First-principles data

| Compound | Symmetry | Case | Functional | Result |
|---|---|---|---|---|
| orthorhombic Ca<sub>2</sub>GaSbS<sub>5</sub>(011) | Pnma | - | r2SCAN+rVV10 | surface formation energy 0.34 J m⁻² |
| AsS2 | P21 | - | HSE | computed E<sub>g</sub> (direct) 2.06 eV |
| orthorhombic Si<sub>2</sub>Se | Cmcm | - | GLLB-SC | computed GLLB-SC direct–fundamental gap difference 0.00 eV |
| MgCr2S4 | Fd-3m | - | classical Monte Carlo in a field (on HSE06's couplings and r2SCAN's moments) | maximum volumetric magnetic entropy change for a field change of 5 T 30.1 mJ/(cm³ K); maximum magnetocaloric entropy change per unit mass at 5 T 9.3 J/(kg K) |
| orthorhombic K<sub>3</sub>VO<sub>4</sub> (potassium vanadium oxide) | Fmm2 | no spin | HSE | computed E<sub>g</sub> (direct) 5.59 eV; crystallographic density D<sub>x</sub> 2.68 g/cm3 |
| CaCu3Ti4O12 | Im-3 | - | r²SCAN | magnetic moment per atom 0.00 μB per atom |
| rhombohedral Li<sub>6</sub>PdZn<sub>2</sub> intermetallic | R-3m | (01-11) face | r²SCAN | surface formation energy 0.69 J m⁻² |
| cubic TbZn intermetallic | Pm-3m | - | GGA-PBEsol | compression modulus 66 GPa |